{"formula": "Zn₇Hg₅S₁₂", "sg": "No. 82", "xc": "r²SCANh", "optical permittivity ε_opt": 6.22, "lowest zone-center optical phonon frequency [cm⁻¹]": 29, "frequency of the highest optical mode at the Γ point (LO–TO splitting included) [cm⁻¹]": 337}
{"formula": "α-GeTe", "sg": "No. 160", "xc": "r²SCAN+D4", "formation energy from the elements [eV per atom]": 0.0, "experiment": "formation enthalpy = -7.8 kcal/mol, or -0.169 eV/atom (298 K)"}
{"formula": "W₂BiNaO₈", "sg": "No. 2", "xc": "r²SCAN+rVV10", "net magnetization [μB per atom]": 0.0}
{"formula": "MnUC₂", "sg": "No. 129", "xc": "r²SCAN", "ρ [g/cm^3]": 11.08, "energy above the lowest-energy combination of other phases [meV atom⁻¹]": 16, "E_coh [eV per atom]": 6.18, "DOS at E_F [per eV per atom]": 0.32}
{"formula": "ordered InSb₀.₅P₀.₅", "sg": "No. 122", "xc": "derived from AMSET without the carriers' screening of phonons (r²SCAN's bands fitted to HSE06's, with spin-orbit coupling), and from the phonons' Boltzmann equation (r²SCAN+rVV10)", "peak dimensionless figure of merit for electron carriers at 300 K with the calculated phonon thermal conductivity κ_ph": 0.02}
{"formula": "Mn₂Sb₂O₇", "sg": "No. 144", "case": "(101̄0) facet", "xc": "r²SCAN+U", "remark": "perhaps lowered by a distortion", "γ_surf [J/m2]": 1.2}
{"formula": "Ga₅PtCo₄", "sg": "No. 166", "xc": "r²SCAN, with independent particles", "k_film(193 nm)": 2.20, "n_film(193 nm)": 1.99, "thickness giving an optical density (OD) of 3 at a wavelength of 193 nm [nm]": 48}
{"formula": "InO", "sg": "No. 139", "xc": "r²SCAN", "ρ [g/cm^3]": 5.96, "energy above the lowest-energy combination of other phases [meV atom⁻¹]": -4, "E_coh [eV per atom]": 4.15}
{"formula": "ordered Rb₀.₂₅K₀.₇₅HgSbTe₂.₅Se₀.₅", "sg": "No. 6", "xc": "G₀W₀@r²SCAN (with r²SCAN's spin-orbit coupling added)", "minimum vertical band gap from one-shot GW with spin-orbit coupling [eV]": 1.58, "computed difference between the direct and fundamental band gaps (G0W0+SOC) [eV]": 0.00}
{"formula": "PbBaSi", "sg": "No. 31", "xc": "r²SCAN", "mean atomic volume [Å³ per atom]": 34}
{"formula": "MgLa₃", "sg": "No. 221", "xc": "r²SCAN", "formation energy from the elements [eV per atom]": 0.0}
{"formula": "NiSrBa₃O₅", "sg": "No. 129", "xc": "HSE06, on the structure from r²SCAN+U, of the electrons alone, at long wavelengths", "optical refractive index": 1.946, "double refraction": 0.014}